Computed values

Crystal, Space group, Case, Theory, Remark, Result
"amorphous SiO2 of ordinary density, built by bond switching", -, "one N2 molecule, at one cell's bottleneck, in a ring of 10 Si and 10 O atoms, centred 2.62 Å from the nearest atom of the undisturbed glass, closest contact N to O 2.61 Å, at the transition state", r2SCAN+rVV10, the glass is a bond-switching model, Bader charge of the molecule -0.02 e; bond length in the molecule 1.112 Å; largest displacement of an atom of the glass 0.16 Å; strain energy of the glass 0.11 eV
low-density non-crystalline InGaZnO4 (mass density 4.75 g/cm³), -, "In atom (neighbours O at 2.06, 2.09, 2.11 and 2.12 Å; nearest metal Ga at 3.12 Å; 2.24 Å from the defect) at an O vacancy (charge +1; the missing O was bonded to 3 In; nearest metals In at 2.0 Å, In at 2.2 Å, In at 2.3 Å, Ga at 3.3 Å and Ga at 3.7 Å)", LAK on r2SCAN geometries, not checked against measurements; a learned potential made the glass; the isotropic part lacks core polarization; this form is never the stable one in HSE06, isotropic ¹¹⁵In hyperfine coupling 373 MHz; principal ¹¹⁵In hyperfine value (smallest in size) 358 MHz; principal ¹¹⁵In hyperfine value (middle in size) 360 MHz; principal ¹¹⁵In hyperfine value (largest in size) 401 MHz
amorphous indium gallium zinc oxide with an atomic ratio of In:Ga:Zn = 1:1:4, -, "In atom (bonded to 6 O; 3.76 Å from the defect) at an O vacancy holding one H (charge -1; as H on metal; the missing O was bonded to 1 In and 3 Zn; nearest metals Zn at 1.6 Å, Zn at 1.8 Å, In at 2.0 Å, Zn at 2.1 Å and Zn at 3.5 Å)", r2SCAN, "such values missed their lab check, which had only other elements; a learned potential made the glass; it may ionize in a larger cell; metals trap two of the electrons, and in HSE06 such forms are almost never as stable as charge +1", quadrupole coupling C_Q of ¹¹⁵In 181 MHz; field-gradient asymmetry η 0.61
AlSb, F-43m, interstitial Ta, r2SCAN+rVV10, -, Bader charge of the Ta atom (defect charge +2) 0.51 e; Bader charge of the Ta atom (defect charge +1) 0.17 e; Bader charge of the Ta atom (defect charge 0) -0.08 e; Bader charge of the Ta atom (defect charge -1) -0.35 e
bare Ru(0001), -, "reaction Hf(NMe2)4 → C8H23HfN4* + H* (by C-H scission; Hf(NMe2)4 = tetrakis(dimethylamido)hafnium) at a full inhibitor layer of pyridine (bound by pyridine → pyridine*; 2.5 per nm²), 1.57 nm² cell, gas at 10 Pa", transition-state theory on rev-vdW-DF2//r2SCAN+rVV10, "not checked against measurements; an unconfirmed saddle; assumes that the H is carried off; the inhibitors move aside, over an unknown barrier; with estimated vibrations", "log10 of the net rate per site in s⁻¹, ignoring competing reactions (150 °C) -9.7; log10 of the net rate per site in s⁻¹, ignoring competing reactions (250 °C) -9.1; log10 of the net rate per site in s⁻¹, ignoring competing reactions (350 °C) -8.7"
gaseous AcOEt, -, name: ethyl acetate, r2SCAN-D4//ωB97X-D3(BJ), "not checked against measurements; not a one-electron transition, so may not be a spectrum's first strong band; the ion is at best metastable", anion vertical detachment energy (the anion is in loosely held pieces) 3.18 eV
gas-phase dissociative electron attachment e⁻ + SbCl2(NMe2) → SbCl2⁻ + NMe2, -, -, CCSD(T)//ωB97X-D3(BJ), not checked against measurements; a ground state's spin is unsure, thermochemical threshold energy at 0 K 0.59 eV
Rh(acac)3 adsorbed on Rh(111) precovered with 3.8 CO per nm², -, "1.57 nm² cell, acac: acetylacetonate", r2SCAN+rVV10//rev-vdW-DF2, the same calculation in rev-vdW-DF2 missed its lab check on clean surfaces; the slab's lower magnetic state isn't used, adsorption energy (negative if bound) -3.87 eV; change in adsorption energy from the clean surface (positive if weaker) -0.59 eV
CuNi2Ti, Pmmn, cell chosen so that a < b, RPBE, not checked against measurements, ballistic conductance per area (across the (001) plane) 0.440 ×10¹⁵ S/m²; ballistic conductance per area (across the (100) plane) 0.768 ×10¹⁵ S/m²; ballistic conductance per area (across the (010) plane) 0.722 ×10¹⁵ S/m²; ballistic conductance per area (across the (110) plane) 0.702 ×10¹⁵ S/m²; ballistic conductance per area (across the (101) plane) 0.624 ×10¹⁵ S/m²; ballistic conductance per area (across the (011) plane) 0.551 ×10¹⁵ S/m²
gas-phase dissociative ionization e⁻ + AlMe3(py) → AlMe3 + pyridine⁺ + 2 e⁻, -, py: pyridine, PBE0-D3(BJ)//ωB97X-D3(BJ), not checked against measurements, thermochemical threshold energy at 0 K 10.04 eV
"Hf(OtBu)4 adsorbed on W(110), with half a layer of O in threefold hollows (2×1)", -, "adsorbed without dissociation, 0.59/nm²", rev-vdW-DF2, "not checked against measurements; at best metastable, as a reacted form is lower in r2SCAN+rVV10", adsorption energy (negative if bound) -0.89 eV
otherwise H-passivated Si(001)-2×1 surface, -, "reaction Si3H8(g) → Si2H5* + SiH3* (dissociative adsorption) at the two atoms of one dimer (bare Ge and bare Ge), 2.36 nm² supercell", r2SCAN+rVV10, -, zero-point correction to the activation barrier (from the adsorbed state) 0.03 eV; zero-point correction to the transition-state energy (relative to the separated reactants) 0.04 eV; zero-point correction to the adsorption energy before reaction 0.01 eV; zero-point correction to the reaction energy (from the separated reactants to the product) 0.04 eV
wurtzite-type ZnO with magnesium substituted on 50% of the cation sites, -, "(0001) film, εxx = εyy = -1%, single SQS cell (Zn24Mg24O48)", PBEsol, not checked against measurements, static permittivity perpendicular to c (at fixed strain) 7.18; static permittivity along c (at fixed strain) 8.13
wurtzite-structure AlN containing 8.33 at.% magnesium and 8.33 at.% zirconium relative to total cations, -, "(0001) film, εxx = εyy = 0%, single SQS cell (Al40Mg4Zr4N48)", r2SCAN+rVV10, -, mean Bader charge of Al 2.50 e; mean Bader charge of Mg 1.69 e; mean Bader charge of Zr 2.29 e; mean Bader charge of N -2.41 e
"2D GeS (monolayer, SnS prototype)", -, "biaxial strain of -4%, optimized from a polar starting geometry", r2SCAN+rVV10, not checked against measurements, shortest Ge-S distance (Ge with 5 neighbors) 2.37 Å; longest Ge-S distance (Ge with 5 neighbors) 3.28 Å
O-enriched TiN(001)/monoclinic ZrO2(010)/TiN(001) heterostructure (O excess of 5.5 nm⁻²), -, N atom (bonded to 1 N at 1.35 Å and 3 Ti at 2.01 to 2.06 Å; 2.7 Å from the defect's centre; in the electrode's outer plane) at interstitial O (2.4 Å into the electrode from the electrode's outer plane) in a stack, PBEsol ΔSCF on r2SCAN geometries, atoms' shifts narrowly missed their lab check; one small model of the interface; includes a wider rearrangement of the stack; atoms move off their sites, "core-level N 1s binding energy (from the Fermi level, calibrated to one measured line) 397.60 eV; core-level N 1s binding-energy shift (relative to the mean line inside the electrode without the defect) 0.21 eV; initial-state part of the N 1s shift (relative to the mean line inside the electrode without the defect) -0.06 eV; final-state (screening) part of the N 1s shift (relative to the mean line inside the electrode without the defect) 0.27 eV"